DFT results

Q: What does HSE06 ΔSCF on r2SCAN geometries give for the $\mathrm{V_{Zn}}$–$\mathrm{V_{Se}}$ pair in ZnSe (charge 0, atom: Zn with 4 Se at 2.40 to 2.49 Å, 3.9 Å from the defect) (remark: such values missed their lab check, which had only other elements)?
A: The Zn 2p binding energy shift with respect to the pristine bulk is -0.34 eV.